Calculated properties

r²SCAN+rVV10 run on InSr2SbS5 [Cmc2_1] finished: mh* along a = 0.42 mₑ, hole effective mass along c = 0.62 mₑ, hole effective mass along [010] = 1.5 mₑ
r²SCAN+rVV10 run on C15H10BrFO2S [P-1] finished: effective mass of holes in a direction inclined at 16° to [111] = 3.6 mₑ, effective mass of holes in a direction inclined at 27° to [11−1] = 8.1 mₑ, effective mass of holes in a direction inclined at 16° to [1−1−1] = 14 mₑ
r²SCAN run on sodium thallium fluoride Na5TlF6 [C2/m] finished: effective mass of holes in a direction inclined at 3° to [101] = 5.7 mₑ, hole effective mass along [010] = 7.9 mₑ, effective mass of holes in a direction inclined at 3° to [10−1] = 12 mₑ
r²SCAN run on cesium barium copper fluoride Cs2BaCu2F7 [I4/mmm] finished: m* of holes parallel to the (001) plane = 9.1 mₑ
r²SCAN+rVV10 run on francium cobalt sulfide Fr2CoS2 [Ibam] finished: hole effective mass along c = 2.0 mₑ, hole effective mass along [010] = 5.9 mₑ, mh* along a = 12 mₑ
r²SCAN+U+rVV10 run on cesium vanadium bromide CsVBr3 [P6_3/mmc] finished: m* of holes parallel to the (001) plane = 11 mₑ, hole effective mass along c = 5.2 mₑ
r²SCAN run on Li2CeMnS4 [Imma] finished: mh* along a = 0.53 mₑ, hole effective mass along [010] = 0.89 mₑ
r²SCAN+U run on barium iron vanadium oxide Ba2FeV2O9 [P2_1/m] finished: hole effective mass along [010] = 1.7 mₑ, effective hole mass along a direction 5° from the a axis = 12 mₑ